Relaxed structures from a DFT study of a free-standing 0.43 nm diameter [110] nanowire of HfN (Fm-3m); 4 atoms per repeat

They can include metastable forms, forms that only their symmetry keeps from distorting, and reference structures, such as a clean host or a free molecule. Many lattices were held, and may come from another functional.

A wire (2 Hf and 2 N atoms), relaxed in PBEsol:
4
Lattice="3.1866 0 0 0 13.8 0 0 -6.9 11.9512" pbc="T F F"
Hf 0 2.946 4.817
N 1.593 2.367 5.894
N 0 4.533 6.057
Hf 1.593 3.954 7.134

A wire (2 Hf and 2 N atoms), relaxed in r2SCAN:
4
Lattice="3.1866 0 0 0 13.8 0 0 -6.9 11.9512" pbc="T F F"
Hf 0 2.955 4.818
N 1.593 2.361 5.904
N 0 4.539 6.048
Hf 1.593 3.945 7.134
